compound	space group	case	expt.	theory	remark	result
corundum-type Mg4Ta2O9	-	(0001) face, outermost layer Mg, subsurface 3 O	-	r2SCAN	-	half the trace of the surface stress tensor (tensile positive) -3.1 N/m
K2GeAs2	Ibam	Ni on Ge's site	-	DD-RSH-CAM	-	ε(−/2−) − Ev 0.82 eV; Ec − ε(−/2−) 1.14 eV
CsNaTiO3 (cesium sodium titanium oxide)	Cmcm	Cs on the Na site	-	r2SCAN with HSE06 band edges	-	zero-phonon line for electron capture in charge state +1 4.33 eV; E_rel (e⁻ capture at q = +1) 1.50 eV; average phonon energy for electron capture in charge state +1 60 meV; lower limit of the Huang-Rhys parameter for electron capture at q = +1 24.8; classical NMP barrier (e⁻ capture, initial charge state +1) 1.33 eV; PL peak position for radiative electron capture by the +1 charge state 2.83 eV
Zr10Al6O (zirconium aluminum oxide)	P-31m	(10-11) face, outermost layer a half layer of Zr2O, subsurface Al	-	r2SCAN	-	WF 3.38 eV
Ca2ZrO4	Pbam	(010) surface, ending in O over Ca, from the bulk band edges	-	r2SCAN	-	E_vac − E_CBM 0.68 eV
monoclinic HfO2	P21/c	Ba on Hf's site next to La on Hf's site	-	HSE06	-	pair binding energy ((Ba_Hf–La_Hf)[3−] from Ba_Hf[2−] + La_Hf[−], positive if bound) -0.11 eV
inverse spinel Zn2SnO4	Imma	(001) face, outermost layer Sn2O4, subsurface Zn, from the bulk band edges	Zn2SnO4 (Fd-3m): electron affinity 4.1 eV	HSE06	-	E_vac − E_CBM 3.82 eV
intermetallic Ni3Sn	Pmmn	(010) face, outermost layer a half layer of Ni, subsurface NiSn	-	r2SCAN	-	WF 4.29 eV
SrSeO3	P2_1/c	self-trapped hole (STH)	-	r2SCAN+rVV10	-	stabilisation energy of the self-trapped state 0.68 eV; level energy relative to the VBM (E − E_VBM) 1.72 eV; structural distortion energy ΔE_dist 1.04 eV
YPd3S4	Pm-3n	(110) surface, ending in PdS2 over Pd and, on the other side, ending in Pd over YS2	-	r2SCAN	-	mean specific surface energy 0.96 J/m^2; average of the principal surface stresses (mean of both faces, tension positive) 1.3 N/m
AgCr2Te4 (silver chromium telluride)	Fd-3m	Ag_Cr + Cr_Ag antisite pair, charge: 0	-	r2SCAN+rVV10	-	swap energy ΔE_swap for two nearby atoms 1.44 eV
MgIn2SnAs4 (magnesium indium tin arsenide)	I-42m	Zn atom occupying an In lattice site	-	HSE06	-	acceptor ionization energy (0/−) 0.03 eV; Ec − ε(0/−) 0.89 eV
bromellite (BeO)	-	vacancy-H pair (v_O–H_i)	-	r2SCAN	the atom fills the vacancy	metastable ε(+/0) − Ev 6.56 eV
YAgSe2 (yttrium silver selenide)	P2_12_12_1	(010) face, outermost layer Se, subsurface Se and YAg, from the bulk band edges	-	HSE06	-	ionization potential 6.30 eV
MgH2Se2O8	P2_1/c	(011) face, outermost layer O (out of HO), subsurface a half layer of O, Se, H, H (out of HO) and 2 O, from the bulk band edges	-	r2SCAN	-	E_vac − E_CBM 4.60 eV
beta-Si3N4	P6_3/m	P-H pair (P_Si–H_i)	-	r2SCAN	-	metastable ε(2+/+) − Ev 2.51 eV; metastable ε(+/0) − Ev 0.76 eV; metastable acceptor ionization energy (0/−) 3.77 eV; metastable ε(−/2−) − Ev 3.53 eV
Sr2PdAl	R3m	(0001) surface, ending in Sr over PdAl	-	r2SCAN+rVV10	-	WF 2.83 eV
LuCuAs2 (lutetium copper arsenide)	P4/nmm	(100) face, outermost layer LuCuAs2, subsurface LuCuAs2	-	r2SCAN	-	surface relaxation Δz of the outer Lu atoms (relative to the slab center, outward positive) -0.29 angstrom; surface relaxation Δz of the outer Cu atoms (relative to the slab center, outward positive) -0.34 angstrom
Ta2VC2	C2/m	(010) surface, ending in Ta2VC2 over Ta2VC2	-	r2SCAN	-	half the trace of the surface stress tensor (tensile positive) 3.3 N/m
Zn5Se4S	R3m	-	-	r2SCAN	-	energy above the ground-state hull 8 meV atom⁻¹; cohesion energy 2.91 eV per atom; ρ_calc 5.07 g/cm3
Ba2Ir3O9 (barium iridium oxide)	I23	(100) face, outermost layer a half layer of Ba, subsurface a half layer of O, a half layer of O, a half layer of Ba and IrO2	-	r2SCAN	-	surface relaxation Δz of the outer Ba atoms (relative to the slab center, outward positive) -0.25 angstrom
MgNi2Sb	Fm-3m	(111) surface, ending in Ni over Sb	-	r2SCAN	-	WF 4.26 eV
SrY2O4 (strontium yttrium oxide)	Pnma	Sr on the Y site, Wyckoff position 4c at (0.08, 0.25, 0.39), growth conditions giving the defect its lowest formation energy	-	r2SCAN with HSE06 band edges	further charges may be stable	formation energy with the Fermi level at midgap -0.26 eV
YAlTeO6	P-31c	missing Al atom	-	r2SCAN with HSE06 band edges	-	ε(2−/3−) − Ev 2.60 eV; Ec − ε(2−/3−) 3.04 eV
Au4SnSb3	Pm-3m	(110) surface, ending in half a plane of Au2Sb2 over Au2SnSb	-	r2SCAN	-	WF 4.61 eV
alpha-SrGeO3	-	(11-1) face, outermost layer O, subsurface GeO, O and 2 Sr	-	r2SCAN	-	surface relaxation Δz of the outer O atoms (relative to the slab center, outward positive) -0.15 angstrom
double perovskite Sr2InNbO6	P2_1/c	In on the Sr site	-	HSE06	-	ε(+/−) − Ev 3.49 eV; Ec − ε(+/−) 1.79 eV
HfSiO4	I41/amd	P on Si's site	-	r2SCAN	some electrons of P_Si(-5) may be the host's own; P_Si(-5) may not be converged	metastable ε(4−/5−) − Ev 5.66 eV
gamma-Ba4Ta2O9	P6_3/m	interstitial H atom, under the most favorable growth conditions for the defect	-	r2SCAN with HSE06 band edges	-	formation energy with the Fermi level at midgap 0.95 eV
rhombohedral Ni3Se2	R32	neutral missing Ni atom, Ni-rich conditions	-	r2SCAN	-	E_form 0.30 eV
sillimanite (Al2SiO5)	-	B atom occupying a Si lattice site	-	HSE06	-	acceptor ionization energy (0/−) 1.53 eV; Ec − ε(0/−) 5.55 eV
NbOF3	Cmcm	missing F atom, 8g site at (0.22, 0.29, 0.25), under growth conditions most favorable to the defect	-	r2SCAN+rVV10 with HSE06 band edges	further charges may be stable	formation energy with the Fermi level at midgap -1.45 eV